Computed values

DFT-PBEsol gives La-doped polar orthorhombic ZrO2 (Pca2₁) with La on 12.5% of cation sites, compensating vacancies on 3.12% of O sites, and the dopants filling adjacent cation planes normal to b in turn (uniform P → −P switching, polar ↔ spacer layer conversion, unstressed Zr28La4O62 cell) (remark: not checked against measurements) a ΔEsw (switching barrier) of 36.3 meV per formula unit, a ΔE between final and initial polarization states, E_final − E_initial, with dopants kept on their original sites of 29.1 meV per formula unit and a spontaneous polarization Ps (half the switched charge along c) of 38.3 μC cm⁻².